At the r2SCAN+rVV10 level, (Be, Si) co-doped layered hexagonal AlN with 4.17% Be and 4.17% Si on the cation sites, layers held flat (unstressed, disorder represented by a single Al₄₄Be₂Si₂N₄₈ quasirandom cell) (remark: not checked against measurements) shows a unit-cell edge length a of 3.264 angstrom and a c-axis lattice constant of 4.145 angstrom. According to r²SCAN, a Zn atom (bonded to 4 O; to 5 O without the defect; 3.71 Å from the defect) at an O vacancy holding one H (charge +1; as H on metal; the missing O was bonded to 2 In and 2 Zn; nearest metals Zn at 1.9 Å, In at 2.0 Å, Zn at 2.3 Å, In at 2.4 Å and Zn at 3.3 Å) in amorphous In-Zn oxide (In:Zn = 1:2) (remark: such values missed their lab check; a learned potential made the glass) has a C_Q (e²qQ/h) of ⁶⁷Zn of 14.1 MHz and an EFG asymmetry parameter η of 0.39. According to HSE06, the sulfur-lithium pair (S_N–Li_Ga) in GaN (gallium(III) nitride) (μ_tot(q = +1) = 2 μB, μ_tot(q = 0) = 1 μB) (remark: from an extrapolated curve; such barriers missed their lab check, and real ones can be far lower) has a classical electron capture barrier at charge +1 from the configuration coordinate diagram of 1.52 eV, a Marcus electron-capture barrier, q = +1 of 1.96 eV, a classical h⁺ capture barrier (CCD curve crossing, q_initial = 0) of 0.02 eV and a Marcus barrier for valence-band hole capture by the 0 charge state of 0.03 eV. At the r²SCAN level, an O atom (neighbours Ga at 1.96 Å (which has 4 O), Ga at 1.97 Å (4 O), In at 2.17 Å (4 O); 2.24 Å from the defect) at an O vacancy (charge +2; the missing O was bonded to 3 In and 1 Ga; nearest metals Ga at 2.0 Å, In at 2.3 Å, In at 2.7 Å, In at 2.8 Å and In at 3.1 Å) in amorphous In-Ga-O with In:Ga = 3:1 (remark: not checked against measurements; a learned potential made the glass; without the cell's charged background, about 0.2 eV higher per unit of positive charge; with the core hole its sign may differ) shows an initial-state O 1s core-level binding energy shift relative to the O average in the defect-free film of 1.11 eV and an O 1s binding energy shift without final-state effects, relative to the same atom in the absence of the defect of 0.86 eV.